First-principles data

LAK on r²SCAN geometries run on amorphous In-Ga oxide (In:Ga = 1:5), Ga atom (bonded to 5 O; 2.52 Å from the defect) at interstitial H (charge +1; as a hydroxyl; nearest metals Ga at 2.3 Å, Ga at 2.5 Å, In at 2.5 Å, Ga at 2.6 Å and Ga at 3.0 Å) (remark: such values missed their lab check; a learned potential made the glass; the sign means little, as η is near 1) finished: C_Q(⁷¹Ga) = 15.2 MHz